Computed values

r2SCAN predicts that orthorhombic chromium nickel silicide CrNiSi2 [Pnma, no. 62] has a theoretical band gap of 0.00 eV.

r2SCANh predicts that trigonal Ga4O6S3Sr3 [P312, no. 149] has a theoretical band gap of 3.71 eV.

r2SCANh gives cubic B3H12Sc [Fm-3c, no. 226] a theoretical band gap of 4.76 eV.

SCAN gives rutile F2Mg a theoretical band gap of 8.06 eV. When F2Mg (P42/mnm) is measured, the band gap is 12.2 eV.

HSE06 predicts that orthorhombic AlAs3CdSi [C222_1, no. 20] has a theoretical band gap of 1.82 eV.

r2SCAN gives Y2MoN3 [P-1] a theoretical band gap of 0.06 eV.

HSE06 predicts that tetragonal Ba2LaNO6Tc2 [I4/mmm, no. 139] has a theoretical band gap of 2.09 eV.

r2SCAN+U predicts that rhombohedral magnesium manganese oxide Mg5Mn3O8 [R-3m, no. 166] has a theoretical band gap of 3.02 eV.

HSE06 gives tetragonal Cs-Au-Sn compound Cs2Au2Sn [I4/mmm, no. 139] a theoretical band gap of 0.00 eV.

r2SCAN+rVV10 predicts that tetragonal Pd2SSe [P4_2/mcm, no. 132] has a theoretical band gap of 0.00 eV.

r2SCAN gives cubic CGeMn3 [Pm-3m, no. 221] a theoretical band gap of 0.00 eV.

HSE06 gives triclinic praseodymium magnesium chromium oxide Pr2MgCrO6 [P-1, no. 2] (remark: 4f levels left out) a theoretical band gap of 2.50 eV.